Task: estimate the DFT (r2SCAN) result for Y2Rh4Cu2B in I4/mmm (remark: metallic, and in good metals electrons carry most of the heat).
Answer: ratio of bulk to shear moduli (K/G) 2.62, longitudinal speed of sound 5.17 km/s, sound velocity vT (shear mode) 2.60 km/s, vm 2.92 km/s, Debye temperature TD 354 K and theoretical minimum κL 0.96 W/m·K

Q: What does r²SCAN+rVV10 give for BaCuCmTe3 in Cmcm?
A: The ratio of bulk to shear moduli (K/G) is 2.14, the longitudinal speed of sound is 3.00 km/s, the sound velocity vT (shear mode) is 1.61 km/s, the vm is 1.80 km/s, the Debye temperature TD is 169 K and the theoretical minimum κL is 0.35 W/m·K.

Q: What does DFT (r2SCAN) give for Cu2HgGeSe2S2 in C2?
A: The ratio of bulk to shear moduli (K/G) is 2.61, the longitudinal speed of sound is 4.17 km/s, the sound velocity vT (shear mode) is 2.10 km/s, the vm is 2.36 km/s, the Debye temperature TD is 252 K and the theoretical minimum κL is 0.60 W/m·K.

Q: What does r²SCAN+rVV10 give for Cs2PtSe2 in Immm?
A: The ratio of bulk to shear moduli (K/G) is 2.35, the longitudinal speed of sound is 2.83 km/s, the sound velocity vT (shear mode) is 1.48 km/s, the vm is 1.65 km/s, the Debye temperature TD is 156 K and the theoretical minimum κL is 0.32 W/m·K.

Q: What does DFT (r2SCAN) give for BaCrO4 in P21/c?
A: The ratio of bulk to shear moduli (K/G) is 2.34, the longitudinal speed of sound is 4.40 km/s, the sound velocity vT (shear mode) is 2.30 km/s, the vm is 2.57 km/s, the Debye temperature TD is 302 K and the theoretical minimum κL is 0.78 W/m·K.

Task: estimate the DFT (r2SCAN) result for Ca2P2O7 in C2/m.
Answer: ratio of bulk to shear moduli (K/G) 2.12, longitudinal speed of sound 7.41 km/s, sound velocity vT (shear mode) 3.99 km/s, vm 4.45 km/s, Debye temperature TD 563 K and theoretical minimum κL 1.5 W/m·K

Task: estimate the DFT (r2SCAN) result for LaY2Ni4Ga2 in C2/m (remark: metallic, and in good metals electrons carry most of the heat).
Answer: ratio of bulk to shear moduli (K/G) 2.98, longitudinal speed of sound 4.52 km/s, sound velocity vT (shear mode) 2.18 km/s, vm 2.45 km/s, Debye temperature TD 277 K and theoretical minimum κL 0.71 W/m·K

Task: estimate the DFT (r2SCAN) result for Cu2ZnSiSeS3 in Cm.
Answer: ratio of bulk to shear moduli (K/G) 2.29, longitudinal speed of sound 5.48 km/s, sound velocity vT (shear mode) 2.88 km/s, vm 3.22 km/s, Debye temperature TD 361 K and theoretical minimum κL 0.89 W/m·K

Task: estimate the DFT (r2SCAN) result for SrPdPtIn5 in Imm2 (remark: metallic, and in good metals electrons carry most of the heat).
Answer: ratio of bulk to shear moduli (K/G) 2.23, longitudinal speed of sound 3.61 km/s, sound velocity vT (shear mode) 1.91 km/s, vm 2.14 km/s, Debye temperature TD 222 K and theoretical minimum κL 0.50 W/m·K

Q: What does DFT (r2SCAN) give for ZnAs2 in P21/c?
A: The ratio of bulk to shear moduli (K/G) is 1.74, the longitudinal speed of sound is 4.56 km/s, the sound velocity vT (shear mode) is 2.60 km/s, the vm is 2.89 km/s, the Debye temperature TD is 302 K and the theoretical minimum κL is 0.67 W/m·K.
Measurements on ZnAs2 (P21/c) find a Debye temperature of 234 K (monoclinic).

Task: estimate the r²SCAN+rVV10 result for Y3SnTe2 in Immm (remark: metallic, and in good metals electrons carry most of the heat).
Answer: ratio of bulk to shear moduli (K/G) 1.65, longitudinal speed of sound 4.35 km/s, sound velocity vT (shear mode) 2.51 km/s, vm 2.79 km/s, Debye temperature TD 269 K and theoretical minimum κL 0.55 W/m·K

Task: estimate the DFT (r2SCAN) result for Fe3Pd2Pt in Cmmm (remark: metallic, and in good metals electrons carry most of the heat).
Answer: ratio of bulk to shear moduli (K/G) 2.42, longitudinal speed of sound 5.07 km/s, sound velocity vT (shear mode) 2.62 km/s, vm 2.93 km/s, Debye temperature TD 364 K and theoretical minimum κL 1.0 W/m·K